ordered Mg₀.₅Zn₀.₅Se₀.₇₅Te₀.₂₅ (010) (Cm) (10.4 Å film) was studied in GGA-PBEsol, where its ionization energy equals 5.8 eV.
Within HISS, the (11-20) surface of BeZn4S5 (R3m) (5.6 Å film) is found to have an ionization energy of 7.2 eV.
A 2D sheet of ordered MoSe₀.₅Te₁.₅ (P2/m) (2 layers) was studied in WC, where its ionization energy equals 5.1 eV.
ZnGeN₂ (11-20) (R3m) (8.0 Å film) was studied in r²SCAN, where its ionization energy equals 5.6 eV.
pyrite-type SiN₂ (001) (4.4 Å film) was studied in TASK, where its ionization energy equals 5.7 eV.
Within HSE, Ba₂YO₃F (100) (P4/nmm) (6.5 Å film) is found to have an ionization energy of 4.4 eV.
Within MVS, a sheet of WMoSeTe3 (Pmn21) (1 layer) (remark: doubtful) is found to have an ionization energy of 5.4 eV.
Within optPBE-vdW, a 2D sheet of TiS₂ (P6₃mc) (3 layers) is found to have an ionization energy of 6.0 eV.
When SnO (P4/nmm) is measured, the ionisation energy is 4.65 eV (film, p-type, measured in air, photoelectron spectroscopy in air). Within DFT-LDA, a 2D sheet of alpha-SnO (2 layers) is found to have an ionization energy of 4.8 eV.
ordered BaSe₀.₅Te₀.₅ (110) (P4/mmm) (6.8 Å film) was studied in HSE, where its ionization energy equals 4.8 eV.
A (100)-oriented film of RbMgAgTe₂ (about 9 Å thick) was studied in LDA+SOC, where its ionization energy equals 4.4 eV.
IrF₄ (010) (Fdd2) (16.7 Å film) was studied in HSE, where its ionization energy equals 7.5 eV.
Within SCAN, a neutral S-on-Ti antisite defect in a sheet of TiS₃ (32-atom cell) (remark: doubtful) is found to have an ionization energy of 5.3 eV.
Ag₂SnS₂Te (100) (Cmc2₁) (6.1 Å film) was studied in GAM, where its ionization energy equals 5.5 eV.
The (010) facet of suredaite (PbSnS₃) (7.8 Å film) was studied in HSE, where its ionization energy equals 6.6 eV.
B₃PAsSb (010) (Cm) (8.5 Å film) was studied in MS1, where its ionization energy equals 5.6 eV.
ordered In₀.₂Al₀.₈P₀.₄As₀.₆ (100) (Imm2) (4.0 Å film) was studied in PBEsol+D3(BJ), where its ionization energy equals 5.2 eV.
The (11-20) surface of Hg2ZnSTe2 (P3m1) (4.4 Å film) was studied in HSEsol, where its ionization energy equals 5.9 eV.
Within r2SCAN+D3(BJ), SrZnO₂ (10-10) (P3₁21) (16.3 Å film) is found to have an ionization energy of 4.4 eV.
Within r²SCAN, Ag₂O₃ (110) (Fdd2) (12.1 Å film) is found to have an ionization energy of 6.4 eV.
A 2D sheet of Sn₂Te₃ (Pnma) (1 layer) was studied in HSE12, where its ionization energy equals 5.4 eV.
Within GGA-PBEsol, ordered Sc₀.₅Al₀.₅N (11-20) (P3m1) (8.3 Å film) is found to have an ionization energy of 4.6 eV.
Within HSE, the (010) surface of Ba2BiSbO6 (C2/m) (9.0 Å film) is found to have an ionization energy of 5.2 eV.
Within LDA+U, Ti₂FePtSb₂ (110) (I-42d) (8.5 Å film) is found to have an ionization energy of 4.6 eV.